At the full matrix elements in PBEsol, on HSE06's bands level, O2 Pd1 (Fd-3m) (carriers: electrons) shows an electron mobility μe (full matrix elements) of 65 cm² V⁻¹ s⁻¹.
At the full matrix elements in PBEsol, on HSE06's bands level, CsNdO2 (P63/mmc) (carriers: electrons) shows an electron mobility μe (full matrix elements) of 43 cm² V⁻¹ s⁻¹.
At the full matrix elements in PBEsol, on HSE06's bands level, LN-type ZnSnO3 (carriers: electrons) shows an electron mobility μe (full matrix elements) of 250 cm² V⁻¹ s⁻¹.
At the full matrix elements in PBEsol, on HSE06's bands level, Bi1 O3 Tm1 (R-3) (carriers: electrons) shows an electron mobility μe (full matrix elements) of 38 cm² V⁻¹ s⁻¹.
At the full matrix elements in PBEsol, on HSE06's bands level, stishovite (SiO2) (P42/mnm) (carriers: electrons) shows an electron mobility μe (full matrix elements) of 390 cm² V⁻¹ s⁻¹.
At the full matrix elements in PBEsol, on HSE06's bands level, Ge2 K2 O3 (I213) (carriers: both) shows an electron mobility μe (full matrix elements) of 32 cm² V⁻¹ s⁻¹ and a mobility of holes computed using the full matrix elements of 160 cm² V⁻¹ s⁻¹.
According to full matrix elements in PBEsol, on HSE06's bands, Ba1 O1 (P63/mmc) (carriers: electrons) has an electron mobility μe (full matrix elements) of 44 cm² V⁻¹ s⁻¹.
At the full matrix elements in PBEsol, on HSE06's bands level, Na1 Sb1 Te2 (R-3m) (carriers: electrons) shows an electron mobility μe (full matrix elements) of 410 cm² V⁻¹ s⁻¹.
According to full matrix elements in PBEsol, on HSE06's bands, ordered Cd0.25Zn0.75Te (I-42m) (carriers: electrons) has an electron mobility μe (full matrix elements) of 1300 cm² V⁻¹ s⁻¹.
According to full matrix elements in PBEsol, on HSE06's bands, hexagonal InGaO3 (P63/mmc) has an electron mobility μe (full matrix elements) of 360 cm² V⁻¹ s⁻¹.
According to full matrix elements in PBEsol, on HSE06's bands, BeP2 (Pna21) (carriers: electrons) has an electron mobility μe (full matrix elements) of 600 cm² V⁻¹ s⁻¹.
According to full matrix elements in PBEsol, on HSE06's bands, Al1 S2 Sb1 Zn2 (Cmc21) (carriers: electrons) has an electron mobility μe (full matrix elements) of 770 cm² V⁻¹ s⁻¹.
At the full matrix elements in PBEsol, on HSE06's bands level, hexagonal GaTe (P63/mmc) (carriers: electrons) shows an electron mobility μe (full matrix elements) of 300 cm² V⁻¹ s⁻¹.
At the full matrix elements in PBEsol, on HSE06's bands level, α-PbO shows an electron mobility μe (full matrix elements) of 150 cm² V⁻¹ s⁻¹ and a mobility of holes computed using the full matrix elements of 11 cm² V⁻¹ s⁻¹.
At the full matrix elements in PBEsol, on HSE06's bands level, Al1 P1 Si2 (R3m) (carriers: electrons) (remark: not converged) shows an electron mobility μe (full matrix elements) of 620 cm² V⁻¹ s⁻¹.